Computed values

* trigonal AuRh2Ba6 (P-31m): r2SCAN mean Bader charge (Ba) 0.88 e, mean Bader charge (Rh) -1.84 e, mean Bader charge (Au) -1.49 e
* B2 Mg0.5Hg0.5: r2SCAN interband ε2 (0.5 eV) 138, interband ε2 (0.75 eV) 27, interband ε2 (1 eV) 10, interband ε2 (1.25 eV) 5.1, interband ε2 (1.5 eV) 4.5, interband ε2 (2 eV) 4.5
* Pd5PtIn6 (Cmmm): r2SCAN resistivity times mean free path along worst axis 11.2 ×10⁻¹⁶ Ω m²
* SrAuGe (P-6m2): r2SCAN field gradient Vzz (Sr) -2.25 ×10²¹ V/m², field gradient's asymmetry (Sr) 0.00, quadrupole coupling size (Sr) 16.6 MHz, highest NQR line (Sr) 2.76 MHz
* Sr5ZnGa2 (I4/mcm): r2SCAN log moment slope with log volume 0.07, hydrostatic bulk modulus 23.6 GPa
* triclinic NpTlH2Cl8 (P-1), Mössbauer hyperfine parameters of 237Np: r²SCAN+rVV10 isomer shift against NpAl2 (Np) -27 mm/s
* TiV2W (Fm-3m): r2SCAN wavelength (dip in reflectance) 490 nm, reflectance (dip in reflectance) 49 %
* Fe7Co (Pmmm): r2SCAN volume 11.6 Å³ per atom
* tetragonal Ga2ZnIr4Ni (P4/mmm): r2SCAN mean Bader charge (Ni) 0.44 e, mean Bader charge (Ir) -0.71 e, mean Bader charge (Zn) 0.66 e, mean Bader charge (Ga) 0.86 e
* monoclinic EuLa2Ge2S8 (Cc): r²SCAN+rVV10 other spins edge below the valence band top 2.28 eV, other spins edge above the conduction band bottom 0.05 eV
* triclinic C7H8N2O4 (P-1): r²SCAN+rVV10 energy of formation -0.45 eV per atom
* Ra2PbThO6 (R-3): r²SCAN shifted to the HSE06 gap+SOC refractive index at long wavelengths 2.07, electronic permittivity 4.28, refractive index at 589 nm 2.13, birefringence at long wavelengths 0.011, birefringence at 589 nm 0.012, Abbe number 24